Calculated properties

A germanium–silicon defect pair (GeLa–SiLa) in hexagonal La2O3 (P-3m1) (charge +1, spin 1/2, about C1 symmetry, nucleus: La with 7 O at 2.31 to 3.01 Å, 4.88 Å from the atom with the most spin) was studied in DD-PBE0 on HSE06 geometries (remark: this charge is never the stable one; the isotropic part lacks core polarization), where its ¹³⁹La isotropic hyperfine coupling constant equals 13.2 MHz and its axial component T of the ¹³⁹La A-tensor (A∥ = a_iso + 2T) equals 2.45 MHz.